DFT results

trigonal Se (space group P3221), neutral Li interstitial, 27-atom cell by PBE+D3(BJ) -> theoretical largest energy gap near the Fermi level 0.381 eV, theoretical HOMO-LUMO energy gap ΔE$_{HL}$ 0.000 eV; vs measured: undoped Se (P3121): band gap 1.74 eV